Simulation summary

- tetragonal RbLaRu4As4 (P4/mmm): GGA-PBE density 7.18 g/cm³, energy above competing phases -6 meV/atom, cohesive energy 4.97 eV/atom, states at Fermi level 0.43 per eV per atom
- CaAg2 (Imma): r²SCAN density 6.15 g/cm³, energy above competing phases -27 meV/atom, cohesive energy 2.89 eV/atom, states at Fermi level 0.35 per eV per atom